DFT results

| formula | symmetry | theory | result |
|---|---|---|---|
| NH4Fe(HPO3)2 | P6_3mc | r2SCAN+U+rVV10 | density 2.49 g/cm3 |
| ZnMn2S4 | Fd-3m | r2SCAN | mean Bader effective charge Q_B of Zn 0.96 e; mean Bader effective charge Q_B of Mn 1.36 e; mean Bader effective charge Q_B of S -0.92 e |